1. Au3Ta in Pmmn, no. 59: rMS-RPBEl DOS near EF (about ±0.2 eV) 0.326 states/eV per atom